Calculations on N substituting for O (4-fold site) in La2Ni2O5 (space group C2/c) (1 in 20) with PBEsol (remark: doubtful: the moment doesn't fit the electron count, so bands are partly filled on this k-mesh) yield a density of states within about 0.4 eV of the Fermi level of 0.301 states/eV per atom, a spin polarisation near the Fermi level of -37.40 %, a net spin moment of the cell of 5.506 μB and a largest spin moment on one atom of 0.974 μB.
With r2SCAN+rVV10, we obtain for Ge substituting for Al (next to 6 Al and 6 Ti) in Ti2Al3 (space group P4/m) (1 in 24) a density of states within about 0.4 eV of the Fermi level of 0.546 states/eV per atom.
With PBEsol, we obtain for a Sb_Bi center in trirutile-type MgBi2O6 (1 of 8 replaced) a calculated gap between filled and empty levels of 0.000 eV.
With HISS, we obtain for a neutral Se vacancy (site 5 of 5) in Hg3Zn5S3Se5 (space group P3m1) (48-atom cell) a calculated widest gap near the Fermi level of 1.441 eV and a calculated gap between filled and empty levels of 1.441 eV.
Calculations on the hexagonal Sc3Rh2PdGa3 (10-10) surface (space group P-62m) (18.6 Å thick layer) with PBEsol yield a surface energy of 1.9 J/m².
With LDA, we obtain for a vanadium dopant on a Pt site in trigonal ZrPtS3Te (space group P3m1) (1 of 4 replaced) (remark: doubtful: the moment doesn't fit the electron count, so bands are partly filled on this k-mesh) a net spin moment of the cell of 0.791 μB and a largest spin moment on one atom of 0.718 μB.
Calculations on In substituting for Mg in Mg2MoPd9 (space group P4/mmm) (1 in 8) with HSEsol yield a density of states within about 0.4 eV of the Fermi level of 0.427 states/eV per atom.
Calculations on a F_O center (site 2 of 4) in monoclinic MgZrTa2O8 (space group P2) (1 of 16 replaced) with PBEsol yield a net spin moment of the cell of 1 μB.
Calculations on a neutral Ne_i center in hexagonal Hf3N (space group P6_322) (calculated in a cell of 24 atoms) with r²SCAN yield a largest shift of a host atom of 0.132 Å.
Calculations on a neutral Se vacancy in Cu3NbSe3Te (space group R3m) (32-atom cell, from the pure elements) with r²SCAN yield a defect formation energy of 4.1 eV.
Calculations on a Pt_Ir center (site 2 of 2) in trigonal SrIr2P2 (space group P3_2) (1 of 18 replaced) with BEEF-vdW yield a calculated gap between filled and empty levels of 0.000 eV.
Calculations on Ba4CuAgAu8Sb6 (space group I-42m) with r²SCAN yield a calculated band gap of 0.0 eV.
Calculations on a H_O center (site 2 of 4) in monoclinic YTiSi2O7 (space group C2) (H doping level: 14.3%) with PBEsol+DMFT yield a largest lasting moment of a d shell in the paramagnet of 1.890 μB and a largest instantaneous moment of a d shell of 2.031 μB.
Calculations on orthorhombic GaAl2B2P4N (space group Imm2) with PET-MAD-S 1.6 (machine-learned potential) yield an energy of formation of -0.4 eV per atom.
Calculations on monoclinic Sr3Au4Al2 (space group C2/m) with r2SCAN+rVV10 (remark: doubtful: it includes the strain energy of another functional's geometry) yield an energy of formation of -0.7 eV per atom.
With PET-OMat-S (machine-learned potential), we obtain for trigonal Li2BaSrBi2 (space group P-3m1) a shear modulus (Hill average) of 18.99 GPa, a Young's modulus (Hill average) of 45.94 GPa, an elastic constant C11 of 60.01 GPa, an elastic constant C12 of 10.14 GPa, an elastic constant C13 of 18.82 GPa and an elastic constant C33 of 29.84 GPa.
With HSE06+D3, we obtain for an ultrathin sheet of trigonal PbZnSeTe (space group P3m1) (3L) (remark: doubtful) an electron affinity of 4.4 eV.
Calculations on tetragonal KMnSb (space group P4/nmm) with SCAN+rVV10 (remark: not the ground state) yield a net moment of 1.5 μB per atom.
With r²SCAN, we obtain for tetragonal K3H2F (space group I4/mmm) a lattice constant a of 3.896 Å and a lattice constant c of 16.55 Å.
With r2SCAN+D3(BJ), we obtain for a S_Br center in a sheet of RhTeBr (1 of 12 replaced) (remark: doubtful) an ionization potential of 5.5 eV.
Calculations on hexagonal ScPd6PbGe (space group P-6) with r²SCAN yield a bulk modulus of 134 GPa.
Calculations on triclinic Co2Ni3Ru3Ge2Si6 (space group P1) with PBEsol yield a volume of 12 Å³ per atom.
With r²SCAN, we obtain for the rhombohedral Ti2V2CN3 (11-20) surface (space group R-3m) (5.9 Å thick layer) a work function of 3.7 eV.
Calculations on Sr2TeSeV4O16 (space group C2/m) with r²SCAN yield a mean electron mass of 1.13 electron masses.